Within rev-vdW-DF2, the reaction NH3* → NH2* + H* on Ru(0001) precovered with 0.6 cymene per nm² (1.59 nm² cell, cymene: p-cymene) is found to have a N-H bond length in the transition state (breaking bond) of 1.56 Å, an imaginary frequency of the transition state (magnitude, rigid slab) of 1142 cm⁻¹, a net Bader charge of the adsorbate at the transition state of -0.27 e and a ZPE correction to the forward barrier of -0.25 eV.